Simulation summary

hydroxylated monoclinic HfO2(-111), with 2.3 terminal OH and 2.3 bridging OH per nm², C atom (bonded to 3 H and Hf) of intact adsorbed HfCp2Me2, coverage 0.76 per nm² | r²SCAN ΔSCF on r²SCAN+rVV10 geometries (remark: not checked against measurements) | core-level C 1s binding-energy shift (relative to C bonded to 3 H and Hf in gaseous HfCp2Me2) -0.13 eV | initial-state part of the C 1s shift (relative to C bonded to 3 H and Hf in gaseous HfCp2Me2) 1.07 eV | final-state (screening) part of the C 1s shift (relative to C bonded to 3 H and Hf in gaseous HfCp2Me2) -1.20 eV
single silver adatom on iridium (111) subjected to 1.5% in-plane biaxial compression | transition-state theory on r²SCAN+rVV10 (remark: not checked against measurements; only a scale, as the barrier is under 3 kT) | hopping rate per path in the easiest direction at 250 °C 1.3e+11 s⁻¹ | hopping rate per path in the easiest direction at 400 °C 2.2e+11 s⁻¹
amorphous Ga-Zn oxide (Ga:Zn = 1:5), O atom (of a hydroxyl; neighbours Zn at 1.94 Å (which has 4 O), Zn at 2.01 Å (4 O), Zn at 2.10 Å (4 O); H at 0.994 Å; 0.99 Å from the defect) at interstitial H (charge +1; as a hydroxyl; nearest metals Zn at 2.5 Å, Ga at 2.5 Å, Zn at 2.5 Å, Zn at 2.6 Å and Zn at 2.7 Å) | r²SCAN with a full core hole (remark: such values missed their lab check; a learned potential made the glass) | E_onset(with defect) − E_onset(without defect) for the same atom's O K-edge absorption 1.87 eV | defect-induced shift of the same atom's O K-edge absorption centroid 1.05 eV
SiO2/GaN(1-100) interface with a nearby oxygen vacancy, 0.7 Å into the amorphous SiO2 from interface 1, total charge 0, reaction: the O vacancy + H2 → 2 H on its cations | r²SCAN+rVV10 (remark: one path at one site in one model; an end point may not be fully relaxed; more than one step, with one saddle converged; not checked against measurements) | energy of the transition state with respect to the neutral site plus free H2 1.86 eV
BP [F-43m], Ge substituting for P at the B core of a 30° Shockley partial, Burgers vector 1/6⟨112⟩, line along ⟨110⟩, glide plane (111), core structure: glide set, with its core atoms paired along the line, one defect per 12.8 Å of line | r2SCAN (remark: this method missed its lab check in Si; includes the potential of a charged line, which depends on the cell) | dislocation binding energy of the defect with charge -1, positive if attractive 0.15 eV
beta-Ga2O3 [C2/m], Fe–C complex (Fe_Ga–C_O), charge +3, spin 2, on the Ga site with 6 O at a mean 2.00 Å and the O site with 3 Ga at a mean 1.87 Å, about Cs symmetry, nucleus: Fe with 3 O at 1.97 to 2.15 Å and 1 C at 2.49 Å, part of the defect and with the most spin | PBEsol on HSE06 geometries (remark: transition-metal guests' couplings missed their lab check; the orbital term is left out, and may be large) | isotropic component of the ⁵⁷Fe A tensor -5.48 MHz | anisotropic ⁵⁷Fe hyperfine coupling constant b (A∥ = a + 2b) 5.65 MHz
otherwise H-covered Si(001)-2×1, band of the symmetric Ge-H stretch of GeH3 bonded to Si (one mode per cell) at the reacting site after the step Ge2H6(g) → GeH3* + GeH3* (at the two atoms of one dimer (bare Si and bare Ge)), 2.4 nm² cell | PBEsol (remark: the product may have lower forms) | average length of the stretching bonds 1.538 angstrom
single Zr adatom on clean GaN(10-10) | transition-state theory on rev-vdW-DF2 with r²SCAN+rVV10's prefactor (remark: the same calculation in r2SCAN+rVV10 missed its lab check on barriers; the adatom is metastable, as it's lower once it enters or rearranges the surface; assumes that the spin changes freely along the path) | hopping rate per path in the easiest direction at 25 °C 4.5e-15 s⁻¹ | hopping rate per path in the easiest direction at 100 °C 1.4e-09 s⁻¹ | hopping rate per path in the easiest direction at 250 °C 0.0026 s⁻¹ | hopping rate per path in the easiest direction at 400 °C 7.6 s⁻¹
Si_Ga defect near the interface between amorphous SiO2 and the amorphous InGaZnO4 beneath it, 3.0 Å into the amorphous InGaZnO4 from interface 2, at a site bonded to 4 O | HSE06 (remark: one site in one model) | total spin magnetisation in charge state +1 0.00 μB | nearest-neighbour distance of the Si atom (Si–O), q = +1 1.635 angstrom | IAO atomic charge of Si for the defect in charge state +1 1.67 e
BCl3 adsorbed on bare amorphous Al2O3, coverage 0.90 per nm², intact | r²SCAN+rVV10 (remark: not checked against measurements; one small patch, and a learned potential made the glass; at best metastable, as a reacted form is lower in r2SCAN+rVV10; a bond of the surface opens) | adsorption energy, defined as E(adsorbate/surface) − E(surface) − E(free adsorbate) -2.11 eV
fragmentation of surface-bound SiH3CH3 into surface-bound CH3 and SiH3 on silicon-terminated NbSi2(10-12) with 13.7 predeposited silicon atoms per square nanometer, 1.53 nm² cell | RPBE//rev-vdW-DF2 (remark: the surface itself rearranges; the layer rearranges into a higher form than its reference, and a lower one may exist; the layer has a lower arrangement that the search missed) | reverse activation energy relative to the separately adsorbed products 2.89 eV
α-cristobalite SiO2(101) surface with 2.4 OSi(CH3)3 and 2.4 OH groups per nm², Hf atom (in a molecule with no bond to the surface; bonded to O and 11 C) of intact adsorbed Hf(MeCp)2Me(OMe), coverage 0.61 per nm² | r²SCAN on r²SCAN+rVV10 geometries (remark: one of several forms of this termination) | Bader atomic charge q(Hf) in the electronic ground state 2.20 e | Bader charge on core-ionised Hf, counting the hole's positive charge 2.12 e | gain in QTAIM electron population of the adsorbate due to the core hole (exaggerates the charge transfer) 0.05